Calculated properties

According to transition-state theory with Eckart tunneling on PW6B95-D3(BJ)//ωB97X-D3(BJ) (ωB97X-V for some structures), the bimolecular gas-phase exchange WH(O)F3 + SiH4 → WH2(O)F2 + SiH3F (remark: not checked against measurements; part of the path wasn't followed, so the barrier may be higher) has a log₁₀[k∞(100 °C)/(cm³ molec⁻¹ s⁻¹)] of -23.0, a log₁₀[k∞(200 °C)/(cm³ molec⁻¹ s⁻¹)] of -20.9, a log₁₀[k∞(300 °C)/(cm³ molec⁻¹ s⁻¹)] of -19.6 and a log₁₀[k∞(400 °C)/(cm³ molec⁻¹ s⁻¹)] of -18.6. At the DD-r2SCAN level, Li on Mg's site next to N on O's site in MgO [Fm-3m] (in its lowest form at each charge) (remark: the supercell may bias an open shell's anisotropy; not checked against measurements) shows a biaxial strain coefficient of the defect formation energy ((001) plane, tensile positive), lowest value over all orientations, charge state -1, Fermi energy at the valence-band edge of -61 meV/%, a largest (most positive) strain derivative of the formation energy among defect orientations, (001) biaxial tension, charge state -1, Fermi level at the valence band maximum of -50 meV/%, a minimum ∂E_form/∂ε over orientations, uniaxial tension along [110] with lateral relaxation, charge state -1, Fermi level at Ev of -28 meV/% and an upper limit over orientations of the formation energy vs. tensile strain slope, uniaxial stress along [110], charge -1, Fermi energy at the valence band edge of -23 meV/%. According to RPBE on r2SCAN geometries, Os diffusion by exchange with a vacancy in cubic ScAl [Pm-3m] (starting from Os on Sc's site and a vacancy of Sc, whose lowest pair has Os moved to Al's site) (remark: not checked against measurements; the host rearranges differently round the pair and the lone vacancy) has an Eb(solute–vacancy), with Eb > 0 for attraction of 0.55 eV. At the r2SCAN+rVV10 level, a short-circuited Ru(0001)/HfO2(111)/Ru(0001) capacitor with a polar Pca2_1 film (10 cation planes thick, hcp Ru strained to fit the film, abrupt single-domain model, polarization counted from cubic fluorite) (remark: not checked against measurements) shows an out-of-plane polarization change ΔPz from cubic fluorite to the film-center structure at zero field of 33.5 μC cm⁻², an electric displacement at the centre of the film of 34.0 μC cm⁻², a mid-film ε⊥ (vs. bulk clamped to the film's in-plane lattice) of 0.0 % and an average out-of-plane polar off-centering of cations relative to anions in the bulk of 0.17 Å.